Calculated properties

We ran PBEsol ΔSCF on r2SCAN+rVV10 geometries on a surface Al atom (bonded to 6 Al, and to C of the adsorbate; 0.6 Å above the adsorbate-free surface's top heavy atom) beside the adsorbed product of the step AlMe2(OiPr) → AlMe(OiPr)* + Me* on bare Al(111) slab (adsorption density 0.91 nm⁻²) (remark: its lab check passed, but had no case like this; the product may have lower forms) and found that its Al 2p3/2 binding energy (referenced to the Fermi level, calibrated to one measured line) is 72.61 eV and its EB(Al 2p3/2) − EB(substrate Al 2p3/2) is -0.03 eV.
When a surface Al atom (bonded to F and 3 O; 1.6 Å below the adsorbate-free surface's top heavy atom) beside intact adsorbed H2O2 on F-terminated amorphous Al2O3 (7.2 F nm⁻²) (adsorption density 0.90 nm⁻²) is calculated with HSE06 ΔSCF on r2SCAN+rVV10 geometries (remark: its lab check passed, but had no case like this; one small patch, and a learned potential made the glass; the surface is metastable, as it has a lower form; its calibration, in a metal, may not carry over; a bond of the surface opens), the BE(Al 2p3/2) relative to E_vac of the surface prior to adsorption (single-line experimental calibration) is 81.09 eV.
We ran r2SCAN ΔSCF on r2SCAN+rVV10 geometries on a surface Al atom (bonded to 3 N, and to C and Zn of the adsorbate; 1.7 Å below the adsorbate-free surface's top heavy atom; one of 2 alike) beside intact adsorbed ZnEt2 on F-covered AlN(0001) (3 F per 4 topmost Al) (adsorption density 1.00 nm⁻²) (remark: its lab check passed, but had no case like this; the slab has an unscreened polarization field; the slab's own field lowers the top's lines by roughly 0.55 eV against the substrate's; its calibration, in a metal, may not carry over; at best metastable, as a reacted form is lower; a bond of the surface opens) and found that its BE(Al 2p3/2) relative to E_vac of the surface prior to adsorption (single-line experimental calibration) is 80.18 eV.